According to r2SCAN+rVV10, La8P3OSe4 [R-3m] has a mean La Bader volume of 22.9 Å3, a mean P Bader volume of 30.7 Å3, a mean O Bader volume of 17.8 Å3 and a mean Se Bader volume of 32.8 Å3.
At the DFT-r2SCAN level, LaCo6Ge6 [P6/mmm] shows a g(E_F) of 0.23 per eV per atom.